Computed values

crystal, symmetry, system, method, remark, result
β′-Mg9Si5, -, "Ga_Si defect (site 2 of 3), 1-in-10 replacement", PBEsol+D3, -, "near-Fermi-level density of states (DOS, window half-width ≈ 0.4 eV) 0.218 states/eV per atom"
Hf2Ti2N3, C2/m, "(001) surface, 15.2 Å film", DFT (r2SCAN), -, workfunction 3.47 eV
Sr2CdBiSb, Cmc2_1, -, MACE-MPA-0 (machine-learned potential), -, atomic volume 34.5 Å3/atom
Ag4Au2Cu, Immm, -, DFT (r2SCAN), -, average bond length from Au to its 12 closest atoms 2.877 Å
(101) BaGd2PdO5 surface, P4/mbm, film thickness 8.7 Å, DFT (PBEsol), -, highest spin moment of any atom 6.842 Bohr magnetons
hexagonal perovskite Ba5Nb4O15, -, "Co_Nb defect (3-fold site), 1-in-4 replacement", DFT (LDA), -, theoretical electronic gap between occupied and empty levels 0.000 eV
α-YSF, P4/nmm, "As substituting for S, 1 in 8", hybrid DFT (HSE06), -, theoretical largest spacing between adjacent energy levels near the Fermi level 0.894 eV; theoretical electronic gap between occupied and empty levels 0.894 eV; total magnetization of the cell 1 Bohr magnetons; highest spin moment of any atom 0.510 Bohr magnetons
Sc2LiGa2, P4/mbm, -, r2SCAN+rVV10, -, atomic volume 19.0 Å3/atom
CaNi5Al7, Imm2, "neutral Ca-on-Al antisite (next to 5 Al, 2 Ca and 5 Ni), 26-atom cell, from the pure elements", DFT (r2SCAN), -, energy of formation 2.76 eV
KSr2InBr6, R3, "I_Br defect (site 1 of 2), 1-in-18 replacement", hybrid DFT (HSE06), -, theoretical largest spacing between adjacent energy levels near the Fermi level 4.422 eV; theoretical electronic gap between occupied and empty levels 4.422 eV
CaFePN, P4/nmm, -, PBEsol+DMFT, -, highest long-lived on-site d-electron moment in the paramagnetic (PM) phase 0.158 Bohr magnetons; largest instantaneous d-electron local moment 1.619 Bohr magnetons; quasiparticle mass renormalisation 1.275
Fe3Pt2Pd, -, "(101) film, about 10 Å thick ({301} on the underlying tetragonal axes), with Mn for the outermost Pt", hybrid DFT (HSE06), -, theoretical band gap 0.00 eV
Sr2PbZr3F18, Immm, -, hybrid DFT (HSE06), -, theoretical band gap 7.37 eV
Mg2Pb2SnS5, R3m, -, hybrid DFT (HSE06), -, theoretical band gap 0.77 eV
Zn3STe2, C222, "Te_Zn⁰ defect (next to 2 S and 2 Te), 24-atom simulation cell", hybrid DFT (HSE06), -, average displacement of first-nearest-neighbor atoms away from the defect site 0.327 Å; maximum host-atom displacement 0.850 Å
Fe6SiSn2, P-62m, -, DFT (PBEsol), -, magnetization M 1.38 Bohr magnetons per atom
LaRh2PtB, P2/m, -, vdW-DF3-opt2, -, "near-Fermi-level density of states (DOS, window half-width ≈ 0.4 eV) 0.250 states/eV per atom"
LiLa2CuO2S2, P-4m2, "v_Cu⁰ defect, 32-atom simulation cell", hybrid DFT (HSE06), doubtful, total magnetization of the cell 0.250 Bohr magnetons; highest spin moment of any atom 0.035 Bohr magnetons
Hf3TiN4, Cmmm, "Zr substituting for Hf (site 2 of 2), 16.7% Zr", DFT (LDA), -, "near-Fermi-level density of states (DOS, window half-width ≈ 0.4 eV) 0.353 states/eV per atom"
(010) Ga2NP surface, Cm, film thickness 8.8 Å, hybrid DFT (HSE06), -, EA 3.94 eV
CaS2O6, R3, -, rVV10, -, modulus of rigidity (Hill average) 5.81 GPa; modulus of elasticity (Hill average) 15.13 GPa; elastic modulus C11 38.12 GPa; elastic modulus C12 18.29 GPa; elastic modulus C13 -1.39 GPa
La4B2N5, C2/m, "N_i⁰ defect, 33-atom simulation cell", DFT (PBEsol), -, "near-Fermi-level density of states (DOS, window half-width ≈ 0.4 eV) 0.139 states/eV per atom"
Hf4Co7Ge6, Im-3m, "Cd_Ge defect, with 16.7% cadmium", optB86b-vdW, -, "near-Fermi-level density of states (DOS, window half-width ≈ 0.4 eV) 0.581 states/eV per atom"
Ti6C2N, P4_2/mnm, -, PBEsol+DMFT, -, highest long-lived on-site d-electron moment in the paramagnetic (PM) phase 0.103 Bohr magnetons; largest instantaneous d-electron local moment 1.573 Bohr magnetons; quasiparticle mass renormalisation 1.183